Computed values

Q: What does r²SCAN give for PuPt3 (Pm-3m)?
A: The ΔH_f is -0.87 eV per atom.
Measurements on PuPt3 (Pm-3m) find a formation enthalpy of -219 kJ/mol (298 K, Knudsen effusion mass spectrometry).

Task: estimate the r²SCAN result for Li2BeF4 (Fd-3m).
Answer: ΔH_f -3.32 eV per atom
Experimentally, Li2BeF4 (hexagonal, R-3) has a formation enthalpy of -2272.7 kJ/mol (298 K).

Task: estimate the GGA-PBE result for BaTe2 (Pa-3).
Answer: ΔH_f -1.10 eV per atom

Q: What does HSE give for Rb2KAlF6 (P-3m1)?
A: The ΔH_f is -3.24 eV per atom.

Q: What does r²SCAN give for rocksalt-derived Mg2NbN3 (C2/m)?
A: The ΔH_f is -1.22 eV per atom.

Task: estimate the r²SCAN result for YFe4Sb2 (P42/mnm).
Answer: ΔH_f -0.19 eV per atom

Q: What does r²SCAN give for Pd2Sn4Sb3 (R-3m) (spin polarization neglected)?
A: The ΔH_f is -0.17 eV per atom.

Task: estimate the r²SCAN result for Ag3VO4 (I-42m).
Answer: ΔH_f -1.23 eV per atom

Task: estimate the r²SCAN result for HfCoH6 (F-43m).
Answer: ΔH_f -0.25 eV per atom

Q: What does r2SCAN+U give for FeOF (Pmn21)?
A: The ΔH_f is -2.11 eV per atom.

Q: What does r2SCAN+rVV10 give for ordered GdOI0.5Br0.5 (P4mm)?
A: The ΔH_f is -3.10 eV per atom.

Q: What does r²SCAN give for ScMo2B4 (Immm)?
A: The ΔH_f is -0.71 eV per atom.

Task: estimate the r²SCAN result for HfMnSi (P-62m).
Answer: ΔH_f -0.72 eV per atom

Q: What does LDA give for CsFe2As2 (I4/mmm)?
A: The ΔH_f is -0.33 eV per atom.

Q: What does r2SCAN+U give for buetschliite-type K2Mn(SeO3)2?
A: The ΔH_f is -1.61 eV per atom.

Task: estimate the r²SCAN result for Li3Ni2CoO6 (C2).
Answer: ΔH_f -1.62 eV per atom

Task: estimate the r²SCAN result for PbCu2O4 (I41/a).
Answer: ΔH_f -0.85 eV per atom

Q: What does r2SCAN+U give for Cs2Mn3Br8 (P-3m1)?
A: The ΔH_f is -1.43 eV per atom.

Task: estimate the r²SCAN result for CsH (I4/mcm).
Answer: ΔH_f -0.21 eV per atom
In the lab, CsH (Fm-3m) shows a formation enthalpy of -49.91 kJ/mol.

Task: estimate the r2SCAN+rVV10 result for Ta2WReS2 (P4mm).
Answer: ΔH_f -0.47 eV per atom

Q: What does r²SCAN give for Sr2CaMgSi2 (P21/m)?
A: The ΔH_f is -0.49 eV per atom.

Q: What does r2SCAN+rVV10 give for TlTh2Te6 (Immm)?
A: The ΔH_f is -1.09 eV per atom.

Task: estimate the r²SCAN result for BaSc2F8 (Cmmm).
Answer: ΔH_f -4.21 eV per atom

Task: estimate the r²SCAN result for ScAuAl (P-62c).
Answer: ΔH_f -0.83 eV per atom

Task: estimate the vdW-DF-cx result for MgCl2 (Cmce).
Answer: ΔH_f -2.05 eV per atom
When MgCl2 (R-3m) is measured, the formation enthalpy is -645 kJ/mol.

Task: estimate the r2SCAN+rVV10 result for CsLuI2Cl2 (C2/c).
Answer: ΔH_f -2.08 eV per atom

Q: What does GGA-PBE give for NbS2Cl2 (C2/m)?
A: The ΔH_f is -1.07 eV per atom.

Q: What does r2SCAN+U+rVV10 give for CoBr2 (I-42d)?
A: The ΔH_f is -0.63 eV per atom.
Measurements on CoBr2 (P-3m1) find a formation enthalpy of -55 kcal/mol (298 K).

Task: estimate the GGA-PBE result for Er3Cu4Sn4 (Immm).
Answer: ΔH_f -0.48 eV per atom

Q: What does r2SCAN+U give for perovskite KVF3 (Pm-3m)?
A: The ΔH_f is -3.07 eV per atom.

Task: estimate the GGA-PBE result for LaAu3Br6 (R-3).
Answer: ΔH_f -0.85 eV per atom

Q: What does GGA-PBE give for KPrGeSe4 (P21)?
A: The ΔH_f is -1.15 eV per atom.